First-principles data

With HISS, we obtain for fluorine on the oxygen site in α-quartz silica (net spin 1 μB at charge 0 and 0 μB at charge -1, in a metastable form at charge -1) (remark: one charge is never the lowest (negative U); such values missed their lab check) a Franck–Condon relaxation energy in charge state 0 after a vertical transition from charge state -1 of 1.68 eV, a Huang–Rhys factor in charge state 0, starting from the geometry of charge state -1 of 39, an effective phonon energy at charge 0, 0/-1 configuration coordinate of 37 meV, a Franck–Condon relaxation energy in charge state -1 after a vertical transition from charge state 0 of 1.73 eV, a Huang–Rhys factor in charge state -1, starting from the geometry of charge state 0 of 37 and an effective phonon energy at charge -1, 0/-1 configuration coordinate of 40 meV.